clean (110) surface of molybdenum, band of the umbrella of CH3 bonded to three Mo (one mode per cell) at the reacting site after the step Pt(MeCp)Me3 → Pt(MeCp)Me2* + Me*, simulation cell of 1.1 nm² by rev-vdW-DF2 (remark: such values missed their lab check in r2SCAN+rVV10; other bonds also changed, which the equation doesn't show; the product may have lower forms) -> harmonic frequency ω 1258 cm⁻¹
diamond cubic elemental silicon in Fd3̄m, No. 227, carbon interstitial defect complexed with bismuth at a substitutional site (Cᵢ–Bi_Si), total magnetization (μB): 1 for q = 0, 0 for q = -1 by r²SCAN (remark: such values missed their lab check) -> E(q = 0, R_eq of q = -1) − E(q = 0, R_eq of q = 0) 0.08 eV, S_HR in charge state 0, from the geometry of charge state -1 3.0, effective phonon energy ħΩ in charge state 0, along the 0/-1 configuration coordinate 26 meV, E(q = -1, R_eq of q = 0) − E(q = -1, R_eq of q = -1) 0.08 eV, S_HR in charge state -1, from the geometry of charge state 0 3.0, effective phonon energy ħΩ in charge state -1, along the 0/-1 configuration coordinate 26 meV
SiH(NMe2)3 adsorbed on bare MgO(100), coverage 0.71 per nm², intact by rev-vdW-DF2//r2SCAN+rVV10 (remark: not checked against measurements) -> adsorption energy (negative if bound) -0.60 eV
Ge(111), with one H on each top Ge atom, etch step (*Ge)3Ge(NH2) + HCl(g) → (*Ge)2GeCl(NH2) + *GeH (HCl breaking the Ge-Ge back bond), 1.25 nm² cell by transition-state theory on HSE06-D3(BJ)//r2SCAN+rVV10 (remark: r2SCAN+rVV10 missed its lab check on barriers; a higher saddle may lie on the way) -> log10 of the reaction rate per free site (s⁻¹) from the gas at 1 Torr and 25 °C -20.7, log10 of the reaction rate per free site (s⁻¹) from the gas at 1 Torr and 250 °C -10.7, log10 of the reaction rate per free site (s⁻¹) from the gas at 1 Torr and 600 °C -5.3, log10 of the surface reaction rate constant in s⁻¹ at 25 °C, from the adsorbed state -20.4, log10 of the surface reaction rate constant in s⁻¹ at 250 °C, from the adsorbed state -6.0, log10 of the surface reaction rate constant in s⁻¹ at 600 °C, from the adsorbed state 1.7
BN in F-43m, interstitial Ar by HSE (remark: the carriers may be the host's own; a lower state may be missing; not converged with the cell's size; this method missed its lab check on levels) -> emission FWHM at 300 K for hole capture in charge state 0 0.75 eV
first transition state in the aqueous cleavage of the Si-O bond of Si(OH)3-OH by water (helped by NH3), 3 further explicit waters, etchant at 1 mol/L, associative path; at this point: Si-O forms by ωB97M-V/SMD//B3LYP-D4 -> Si(central)–O(leaving) Wiberg index 0.76, q_IAO(central Si) 1.89 e, q_IAO(leaving O) -0.94 e, WBI of the forming Si–O bond 0.26
the reaction CH3OH* → CH3O* + H* on Ir(111) precovered with 1.9 hfac per nm², 1.61 nm² cell, hfac: hexafluoroacetylacetonate by harmonic transition-state theory on optB88-vdW//rev-vdW-DF2 (remark: the same calculation in rev-vdW-DF2 missed its lab check on clean surfaces' barriers; the barrier may be too high, as the path starts above the reactants' lowest state; any barrier to entering the layer is left out) -> base-10 logarithm of the reaction probability per incident gas molecule at 300 °C, if not blocked by the layer -4.0
hafnium(IV) carbide (HfC) in Fm3̄m, No. 225, dissolved Ir, chemical-potential range limited by precipitation of the pure elements or by vacancies forming spontaneously, without other compounds as competing phases by PBEsol on r2SCAN geometries (remark: not checked against measurements) -> activation energy for interstitial diffusion at equilibrium under Hf-rich conditions, referenced to the most stable site 6.23 eV, activation energy for interstitial diffusion at equilibrium under C-rich conditions, referenced to the most stable site 7.45 eV
C in Fd-3m, Al on C's site next to B on C's site, charge +1, spin 1/2, about Cs symmetry, nucleus: Al with 3 C at 1.80 to 1.84 Å and 1 B at 1.92 Å, part of the defect, 1.84 Å from the atom with the most spin by HSE (remark: probably depends on the cell's size) -> Voronoi spin population of the atom 0.048 electrons, integrated s spin density inside the atomic PAW sphere -0.006 electrons, p-orbital spin population in the atom's PAW sphere 0.046 electrons, d contribution to the site's PAW-sphere spin magnetisation 0.022 electrons
SnO₂ in non-crystalline form, reaction Sn-O + H2 → Sn-H + H-O of one molecule with one Sn-O bond, scission of a representative 2.03 Å bond, with 6 O around the attacked tin and 3 Sn around the leaving oxygen, whose other bonds lie 107° and 127° from it by PBE0-D3(BJ) on r2SCAN+rVV10 geometries (remark: a learned potential made the glass; reducing the cations instead may be far more favourable; the attacked bond doesn't fully break) -> calculated supercell bandgap at the Γ point in the transition state 3.03 eV, calculated zone-center band gap of the reacted supercell 2.90 eV
β-Ga2O3 in C2/m, C on O's site next to Fe on Ga's site, charge +1, spin 2, on the Ga site with 6 O at a mean 2.00 Å and the O site with 3 Ga at a mean 1.87 Å, about Cs symmetry, nucleus: C with 1 O at 1.44 Å, 2 Ga at 1.99 Å and 1 Fe at 2.09 Å, part of the defect, 2.09 Å from the atom with the most spin by HSE (remark: may be spin-contaminated) -> carbon-13 contact hyperfine coupling -11.0 MHz, dipolar ¹³C hyperfine coupling constant T (A∥ = a_iso + 2T) -9.72 MHz, Voronoi spin population of the atom -0.407 electrons, integrated s spin density inside the atomic PAW sphere -0.015 electrons, p-orbital spin population in the atom's PAW sphere -0.230 electrons
Ge dangling bond (backed by two Si and one Ge) with N in place of the Ge near the interface of SiO2 on relaxed Si0.5Ge0.5(001), 0.5 Å from interface 2 on the Si₀.₅Ge₀.₅ side by HSE (remark: one site in one model; shallow levels aren't counted) -> charge state stable throughout the band gap of Si₀.₅Ge₀.₅ 0.00 e
Pt at an Zr site in a-Ru₅₀Zr₅₀, site average by RPBE on r2SCAN geometries (remark: not checked against measurements; a learned potential made the glass; only 1 site gave a value) -> energy of substitution with Pt and Zr chemical potentials taken from the bulk elements 0.51 eV
titanium monosilicide (TiSi) in Pnma, No. 62, interstitial copper (Cuᵢ) diffusion, a > c > b by r²SCAN -> copper Bader net charge in the minimum-energy state -0.87 e, magnetic moment of the copper atom in the minimum-energy configuration 0 Bohr magnetons, ΔV_rel (ground state) 14.8 Å3, shortest Cu-Ti distance in the lowest-energy state 2.30 angstrom, shortest Cu-Si distance in the lowest-energy state 2.32 angstrom
the reaction Ru(CH2CHCH2)2(cod)* → Ru(CH2CHCH2)(CH2CHCH)(cod)* + H* on Ru(0001) precovered with 10.1 H per nm², 1.59 nm² cell, cod: 1,5-cyclooctadiene by harmonic transition-state theory on RPBE//rev-vdW-DF2 (remark: the search may have missed a lower arrangement of the layer; the barrier may be too low, as DFT didn't follow the whole path; may be too fast, as any rise to the separated fragments isn't counted; the reactant is unbound in this method, so this means little) -> log10 of the forward rate constant in s⁻¹ at 200 °C 6.5, log10 of the forward rate constant in s⁻¹ at 300 °C 7.5, log10 of the forward rate constant in s⁻¹ at 400 °C 8.2
Ge₄SeS₃ in P1̄, No. 2, molybdenum at the germanium position (Mo_Ge), ordered compound, not a random alloy, Wyckoff site 2i, 3 × S at d_avg = 2.44 Å by HSE -> highest stable charge state 1 e
otherwise uncovered (101̄0) surface of GaN, reaction H* + H* → H2(g) (recombinative desorption) at two bonded surface atoms (Sc-H and N-H), surface supercell of 1.32 nm² by transition-state theory on ωB97M-V//r2SCAN+rVV10 (remark: r2SCAN+rVV10 missed its lab check on barriers) -> log10 of the rate coefficient for crossing the barrier, in s⁻¹, at 700 °C 7.0, log10 of the rate coefficient for crossing the barrier, in s⁻¹, at 900 °C 8.0, log10 of the rate coefficient for crossing the barrier, in s⁻¹, at 1100 °C 8.7
hafnium(IV) oxide (HfO₂) in Pca2₁, No. 29, yttrium at the hafnium position (Y_Hf), charge 0, spin 1/2, about C1 symmetry, nucleus: Y with 7 O at 2.15 to 2.43 Å, part of the defect, 4.67 Å from the atom with the most spin by r2SCAN on HSE06 geometries (remark: a lower, rearranged state exists; the defect's images may have set the spin's place; the electron may be partly the host's own) -> Voronoi spin population of the atom 0.003 electrons
reaction in which H₂O₂ in water oxidizes the germanium–silicon bond of the SiGe model cluster GeHF₂-SiH₃, 3 additional explicit water molecules, 1 M etchant, stepwise oxidation by PBE0-D3(BJ)/SMD//B3LYP-D4 (remark: this method missed its lab check; ωB97M-V's barriers for Ge and SiGe are far above those from measured etch rates) -> effective activation Gibbs energy at 25 °C (maximum rise above the lowest preceding minimum, reactants included) 71.1 kJ mol⁻¹, log10 of the Eyring rate constant per bond (s⁻¹) at 25 °C and 1 M etchant 0.3
reaction Rh(CH2CHCHCH2)(Cp)* → Rh(Cp)* + CH2CHCHCH2* on Rh(111) precovered with 12.7 H per nm², A = 1.57 nm² by rev-vdW-DF2 (remark: this method missed its lab check on clean surfaces' barriers; an adsorbate's ring lies on the surface, and has nearly left its metal; an adsorbed state may be short-lived; no saddle was found on the path) -> ΔE_max of the proposed path vs. adsorbed reactant 1.64 eV
gaseous MgCp(OtBu), name: (tert-butoxo)(cyclopentadienyl)magnesium by r2SCAN-D4//ωB97X-D3(BJ) (remark: not checked against measurements; the ion is at best metastable) -> adiabatic electron affinity (AEA) 0.17 eV, vertical electron detachment energy of the anion 0.93 eV
interstitial O near the interface of amorphous HfO2 on amorphous InGaZn4O7, 0.5 Å into the amorphous InGaZn4O7 from interface 1, bonded to 1 Ga + 1 In + 2 Zn at charge 0, bonded to 1 Ga + 1 In + 2 Zn at charge -2 by HSE (remark: one site in one model; shallow levels aren't counted; includes a wider rearrangement of the stack; the defect moves or rebonds away from this site) -> q(E_F = E_VBM), a-InGaZn₄O₇ 0.00 e, thermodynamically stable charge state for E_F at the a-InGaZn₄O₇ CBM -2 e
isolated slab with 6 metal-atom layers built from bulk ferroelectric Pca21 Hf₀.₅Zr₀.₅O₂ in the (111) orientation, polar axis c, Hf and Zr in alternate planes, with 1 × (OH⁻ added on the positive face and H⁺ added on the negative face), doped with 1 La for Hf and 1 interstitial H per 45 Å² cell, dopants in the middle layers by one-shot HSE06 on r2SCAN+rVV10 orbitals and geometries (remark: not checked against measurements) -> energy of solution of hexagonal La₂O₃ with uptake of H₂O and formation of monoclinic HfO₂ 0.521 eV per La
wurtzite aluminium nitride, yttrium at the aluminum position complexed with carbon at the nitrogen position (Y_Al–C_N), charge 0, spin 1/2, about C3v symmetry, nucleus: Al with 3 N at 1.88 to 1.89 Å and 1 C at 1.94 Å, 1.94 Å from the atom with the most spin, mean of 3 alike by HSE -> aluminum-27 nuclear quadrupole coupling eQV_zz/h -2.92 MHz, η 0.59, Voronoi spin population of the atom 0.006 electrons, integrated s spin density inside the atomic PAW sphere -0.003 electrons, p-orbital spin population in the atom's PAW sphere -0.004 electrons, d contribution to the site's PAW-sphere spin magnetisation 0.006 electrons
(100) HfF₄ surface, ligand transfer F* + SiCl4 → Cl* + SiFCl3, which hands Cl to a top Hf atom (originally bonded to 6 F; already with 1 Cl in place of as many F), cell area 1.52 nm² by r2SCAN+rVV10 -> length of the Cl–Hf bond formed in the reaction, in the product geometry 2.62 angstrom
missing O atom with S added, near the boundary of amorphous SiO₂ on amorphous InGaZnO₄, depth in a-InGaZnO₄ = 6.4 Å, relative to interface 1 by HISS (remark: one site in one model; a nearby site is lower; a lower state of another sort isn't counted; a lower structure may be missing; includes a wider rearrangement of the stack; not checked against measurements) -> binding energy of S relative to a free S atom (positive if bound), charge state +2 before and after binding 2.97 eV
α-cristobalite SiO₂(101) surface with 4.9 single silanol groups per nm², F atom (in a molecule with no bond to the surface; bonded to I; F-I 1.89 Å; one of 4 alike) of intact adsorbed IF5, surface coverage 0.61 nm⁻² by r2SCAN ΔSCF on r2SCAN+rVV10 geometries (remark: not checked against measurements) -> F 1s chemical shift referenced to F bonded to I in gas-phase IF₅ (F–I 1.89 Å) -1.20 eV, initial-state part of the F 1s shift (relative to F bonded to I in gaseous IF5, F-I 1.89 Å) -0.35 eV, final-state (screening) part of the F 1s shift (relative to F bonded to I in gaseous IF5, F-I 1.89 Å) -0.85 eV
wurtzite Zn0.67Mg0.33O with Ti on 4.17% of the cation sites and compensating vacancies on 4.17% of the cation sites, stress-free, one quasi-random Zn28Mg16Ti2O48 cell by DFT-LDA (remark: not checked against measurements) -> unit-cell edge length a 3.244 angstrom, unit-cell edge c 4.938 angstrom
nitrided SiO₂/4H-SiC (polar faces), Si atom (bonded to 2 O at 1.57 to 1.61 Å, 1 H at 1.67 Å and 1 N at 1.68 Å; bonded to the added H; 1.5 Å into the amorphous SiO2 from the interface at the Si face (0001) of 4H-SiC) at an O vacancy with added H (charge +1; 0.8 Å into the amorphous SiO2 from the interface at the Si face (0001) of 4H-SiC) in a stack by PBEsol ΔSCF on HSE06 geometries (remark: atoms' shifts narrowly missed their lab check; one small model of the interface; a lower structure may be missing; the frozen core made Si's shifts 12% too large in test molecules; includes this model's interface dipole) -> Si 2p CLS vs. the mean BE inside defect-free 4H-SiC 2.48 eV, Si 2p initial-state shift with respect to the average binding energy in the interior of the 4H-SiC without the defect 1.86 eV, screening term in ΔE_B(Si 2p), with the mean line inside the defect-free 4H-SiC taken as zero 0.62 eV
beta-trisilicon tetranitride, hafnium at the silicon position complexed with aluminum at the silicon position (Hf_Si–Al_Si), charge 0, spin 1/2, about Cs symmetry, nucleus: Si with 4 N at 1.69 to 1.77 Å, 3.39 Å from the atom with the most spin, mean of 2 alike by HSE -> Voronoi spin population of the atom 0.000 electrons, integrated s spin density inside the atomic PAW sphere -0.001 electrons, p-orbital spin population in the atom's PAW sphere -0.001 electrons, d contribution to the site's PAW-sphere spin magnetisation 0.001 electrons
SiClCH3 adsorbed on Ni/Si-terminated NiSi(010) (axes b < a < c) by rev-vdW-DF2 (remark: this method missed its lab check) -> formation energy referenced to gas-phase CH₄, SiH₄, HCl and H₂ -1.82 eV
gaseous TaF4(NH2), name: amidotetrafluorotantalum by G0W0@ωB97X-D3(BJ)//ωB97X-D3(BJ) (remark: not checked against measurements) -> binding energy of occupied level 13 counted down from the HOMO, degenerate levels counted once 27.5 eV, binding energy of occupied level 14 counted down from the HOMO, degenerate levels counted once 36.2 eV, binding energy of occupied level 15 counted down from the HOMO, degenerate levels counted once 36.9 eV